DFT results

Task: estimate the PBE+D3 result for a Pb-on-In substitution in InAg₃ (space group C2/m, monoclinic) (25% Pb doping).
Answer: density of electronic states g(E) within roughly 0.4 eV on either side of the Fermi level 0.289 states/eV per atom

Q: What does PBE+D3(BJ) give for VWS₄ (space group P6̄m2, hexagonal)?
A: The density of electronic states g(E) within roughly 0.4 eV on either side of the Fermi level is 0.284 states/eV per atom, the DOS spin polarization near E_F is -20.60 % and the largest local spin magnetic moment μ_spin is 0.696 μ_B.

Q: What does LDA give for an In-on-Si substitution (site 2 of 2) in SnSiGe₂ (space group R3m, rhombohedral) (1 out of 8)?
A: The density of electronic states g(E) within roughly 0.4 eV on either side of the Fermi level is 0.120 states/eV per atom.

Task: estimate the PBEsol result for TaNb3N4 (space group Imm2).
Answer: density of electronic states g(E) within roughly 0.4 eV on either side of the Fermi level 0.198 states/eV per atom

Q: What does r2SCAN give for a Nb-on-Zr substitution (site 2 of 3) in Zr₂HfN₃ (space group P3̄m1, trigonal) (25% Nb doping)?
A: The density of electronic states g(E) within roughly 0.4 eV on either side of the Fermi level is 0.318 states/eV per atom.

Q: What does PBE give for hcp Pt (space group P6₃/mmc, hexagonal) (remark: doubtful)?
A: The density of electronic states g(E) within roughly 0.4 eV on either side of the Fermi level is 1.611 states/eV per atom.

Task: estimate the PBE result for a Mo-on-Ta substitution in Zr₄VTa₃C₄N₄ (space group P3m1, trigonal) (1 out of 6).
Answer: density of electronic states g(E) within roughly 0.4 eV on either side of the Fermi level 0.599 states/eV per atom

Task: estimate the PBE result for a neutral missing Ge atom in β-MoGe₂ (supercell size: 27 atoms).
Answer: density of electronic states g(E) within roughly 0.4 eV on either side of the Fermi level 0.439 states/eV per atom

Q: What does AM05 give for CuO (space group P42/mmc)?
A: The density of electronic states g(E) within roughly 0.4 eV on either side of the Fermi level is 0.559 states/eV per atom.

Task: estimate the PBEsol result for a K-on-Ba substitution in PtBaP (space group P2₁3, cubic) (25% K doping) (remark: doubtful: the average over energy may be far from the value at the Fermi level itself, and can even change the other way).
Answer: density of electronic states g(E) within roughly 0.4 eV on either side of the Fermi level 0.382 states/eV per atom

Q: What does BLYP give for neutral Ge on the Mo site (site 2 of 2) in Mo₂W₂GeSi₇ (space group Pm, monoclinic) (supercell size: 24 atoms)?
A: The density of electronic states g(E) within roughly 0.4 eV on either side of the Fermi level is 0.300 states/eV per atom.

Task: estimate the r2SCAN result for a neutral missing Hf atom in HfTe₂ (space group P3̄m1, trigonal) (supercell size: 27 atoms).
Answer: density of electronic states g(E) within roughly 0.4 eV on either side of the Fermi level 0.343 states/eV per atom

Q: What does PBEsol give for monoclinic BiBaO₃ (space group C2/m, monoclinic)?
A: The density of electronic states g(E) within roughly 0.4 eV on either side of the Fermi level is 0.070 states/eV per atom.

Task: estimate the PBE+D3(BJ) result for a neutral missing S atom (site 3 of 3) in Ti₂S₃Se (space group P3m1, trigonal) (supercell size: 24 atoms) (remark: doubtful).
Answer: density of electronic states g(E) within roughly 0.4 eV on either side of the Fermi level 0.461 states/eV per atom

Q: What does PBEsol give for a Co-on-Ir substitution in IrLi (space group P6̄m2, hexagonal) (1 out of 18)?
A: The density of electronic states g(E) within roughly 0.4 eV on either side of the Fermi level is 0.621 states/eV per atom, the DOS spin polarization near E_F is -5.67 %, the total spin magnetic moment of the cell is 1.531 μ_B and the largest local spin magnetic moment μ_spin is 1.253 μ_B.

Task: estimate the LDA result for Bi substituting for Sn (next to 3 S and 3 Se) in TiSn2S3Se3 (space group P3m1) (12.5% Bi).
Answer: density of electronic states g(E) within roughly 0.4 eV on either side of the Fermi level 0.226 states/eV per atom